Task: estimate the r2SCAN result for an O atom (bonded to 3 Ga; 2.68 Å from the defect) at an O vacancy holding two H (charge 0; as two H on metals; the missing O was bonded to 3 Ga; nearest metals Ga at 1.8 Å, Ga at 2.0 Å, Ga at 2.4 Å, Ga at 2.8 Å and Zn at 3.2 Å) in amorphous In-Ga-Zn oxide (In:Ga:Zn = 1:4:1) (remark: not checked against measurements; a learned potential made the glass; with the core hole its sign may differ).
Answer: O 1s XPS binding energy shift (initial-state approximation) referenced to the mean of all O sites in the defect-free film -0.06 eV and O 1s binding energy shift without final-state effects, relative to the same atom in the absence of the defect -0.21 eV

Task: estimate the HSE06-D3(BJ)//r²SCAN+rVV10 result for the reaction Ga* + 3 F* + Sn(acac)2(g) → GaF2(acac)(g) + SnF(acac)(g) at the added Ga atom (originally bonded to 6 F) on GaF3(01-12) with one added GaF3 unit (2.01 nm² cell) (remark: r2SCAN+rVV10 missed its lab check on which materials etch).
Answer: ΔE_rxn per atom removed (overall reaction) 1.19 eV

Task: estimate the r²SCAN molecular dynamics result for a recoiling Al atom in AlN (space group P63mc) (wurtzite structure, bonded to 4 N, 192-atom cell at 0 K, kicked along [0.78 0.11 -0.89 -1], 52° from pointing at a bonded neighbour, on a line that passes 1.0 Å from the Al atom 4.2 Å ahead, one trajectory after a recoil of 42.8 eV).
Answer: time at which the potential energy reaches its maximum 48.4 fs, distance between the recoiling atom and its original site at the time of maximum PE 3.81 Å, Al–Al distance of closest approach in the simulation cell 1.59 Å, minimum Al–N distance reached in the cell 1.42 Å and N–N distance of closest approach in the simulation cell 2.22 Å

Q: What does r²SCAN+rVV10 give for a Pbcn-phase HfO₂ supercell with substitutional doping of 3.12 Ta per 100 cations and 1.56 N per 100 anions (zero pressure, one Hf₃₁TaO₆₃N SQS)?
A: The Q_Bader(Ta), mean is 2.92 e, the Q_Bader(Hf), mean is 2.74 e, the Q_Bader(O), mean is -1.37 e and the Q_Bader(N), mean is -1.63 e.

Task: estimate the ωB97M-V//ωB97X-D3(BJ) result for Br⁻ production by DEA to gas-phase GeFBr₂ with GeFBr as the neutral fragment (remark: not checked against measurements).
Answer: E_th (thermochemical, 0 K) -2.03 eV

Task: estimate the HSE06 ΔSCF on r²SCAN+rVV10 geometries result for a surface O atom (bonded to Si, and to Ta of the adsorbate; 0.3 Å below the adsorbate-free surface's top heavy atom) beside the adsorbed product of the step O-TaCl4* + H2O → O-TaCl3(OH)* + HCl (earlier: TaCl5 binds at O-H and loses Cl as HCl) on SiO₂(101) (α-cristobalite, single SiOH: 4.9 nm⁻²) (at a coverage of 0.61/nm²) (remark: its lab check passed, but had no case like this; the product may have lower forms).
Answer: O 1s XPS peak position on a binding-energy scale zeroed at the adsorbate-free surface's vacuum level and calibrated with one measured line 537.70 eV and O 1s chemical shift referenced to the substrate's own O 1s line -0.25 eV

Q: What does r2SCAN give for Fe on Ga's site next to interstitial H in wurtzite GaN (space group P63mc) (charge 0, Cs symmetry, atom: the defect's H, with 1 N and 1 Fe as neighbours)?
A: The N-H-Fe angle is 180 deg.

Task: estimate the r²SCAN + transition-state theory with a kT/h prefactor result for a Ge dangling bond (backed by three Ge) near the interface of GeO2 on Ge(001) (1.5 Å into the Ge from interface 2, total charge 0, reaction: Ge• + HF → Ge-F + H) (remark: one path at one site in one model; the released atom ends up bonded, not free; more than one step, with one saddle converged; the reactants have a lower arrangement; not checked against measurements).
Answer: log10 of the zero-point-energy-corrected forward reaction frequency in Hz (s⁻¹) at 125 °C -0.3 and log10 of the zero-point-energy-corrected forward reaction frequency in Hz (s⁻¹) at 400 °C 5.3

Task: estimate the ωB97M-V//ωB97X-D3(BJ) result for the dissociation of gaseous InCl₂Br⁺ into InClBr and Cl⁺ (remark: not checked against measurements).
Answer: ΔE of dissociation at 0 K 6.07 eV

Task: estimate the scalar-relativistic r²SCAN result for a free pair of neutral nickel and indium atoms (energetically lowest electronic state obtained).
Answer: energy gap between the two lowest electronic configurations found at 0.35 Å 0.32 eV, energy gap between the two lowest electronic configurations found at 0.4 Å 0.70 eV, energy gap between the two lowest electronic configurations found at 0.45 Å 0.35 eV, energy gap between the two lowest electronic configurations found at 0.5 Å 0.01 eV, energy gap between the two lowest electronic configurations found at 0.6 Å 0.86 eV and energy gap between the two lowest electronic configurations found at 0.7 Å 0.37 eV

Q: What does LC-ωPBE + transition-state theory with a kT/h prefactor give for a threefold-coordinated N with a dangling bond (bonded to three Ga) near SiO₂/GaN interfaces on polar GaN faces (0.9 Å into the GaN from interface 2, the N face, (000-1), of GaN against SiO2, total charge 0, reaction: N• + H2 → N-H + H) (remark: one path at one site in one model; a higher saddle may be missing; not checked against measurements)?
A: The log10 of the zero-point-energy-corrected forward reaction frequency in Hz (s⁻¹) at 125 °C is -2.0, the log10 of the zero-point-energy-corrected forward reaction frequency in Hz (s⁻¹) at 400 °C is 4.3, the log10(k_reverse [s⁻¹]) at 125 °C, incl. ZPE is -8.9 and the log10(k_reverse [s⁻¹]) at 400 °C, incl. ZPE is 0.3.

Task: estimate the r2SCAN result for a pair made of substitutional carbon and substitutional gold (C_Si–Au_Si) in diamond cubic Si (space group Fd3̄m, cubic) (charge +1, Cs but nearly C3v symmetry, atom: the defect's C, with 3 Si and 1 Au as neighbours).
Answer: on-site force constant along the stiffest axis (all other atoms fixed) 15.7 eV/Å², second-largest eigenvalue of the single-atom Hessian (all other atoms frozen) 14.1 eV/Å² and on-site force constant along the softest direction (all other atoms fixed) 10.6 eV/Å²

Q: What does RPBE on r²SCAN+rVV10 geometries give for In single atom on a free-standing 1H-MoSe₂ monolayer with a single O-for-Se substitution in the top Se layer (remark: not checked against measurements)?
A: The crossing barrier from the upper face to the lower face, with the landed adatom as initial state is 5.42 eV and the through-layer migration barrier for an atom landing on the lower face, relative to its landing site is 5.14 eV.

Q: What does LAK on r²SCAN geometries give for a Zn atom (bonded to 4 O; 2.67 Å from the defect) at interstitial H (charge +1; as a hydroxyl; nearest metals In at 2.5 Å, Zn at 2.5 Å, Zn at 2.7 Å, Zn at 2.7 Å and In at 2.7 Å) in melt-quenched amorphous InGaZnO₄ (quench rate 270 K/ps) (remark: such values missed their lab check; a learned potential made the glass)?
A: The ⁶⁷Zn C_Q is 26.2 MHz.

Task: estimate the DD-PBE0 on HSE06 geometries result for a pair made of a vacant carbon site and substitutional magnesium on the silicon site (Va_C–Mg_Si) in 4H-SiC (4H phase, S = 1/2 center at the C h site and Si k site, net charge -1 e, local symmetry close to Cs).
Answer: combined contribution of all carbon atoms to the net spin magnetisation 0.26 electrons, combined contribution of all magnesium atoms to the net spin magnetisation 0.03 electrons and combined contribution of all silicon atoms to the net spin magnetisation 0.71 electrons

Task: estimate the r2SCAN result for a pair made of a vacant gallium site and substitutional tin on the gallium site (Va_Ga–Sn_Ga) in zincblende GaAs (space group F4̄3m, cubic) (charge state -2).
Answer: average Bader charge of 2 Ga atoms 4.4 Å from the defect center 0.63 e, Bader charge of one As atom 4.4 Å from the defect center -0.68 e, average Bader charge of 4 Ga atoms 5.2 Å from the defect center 0.63 e and Bader charge of one Ga atom 5.8 Å from the defect center 0.64 e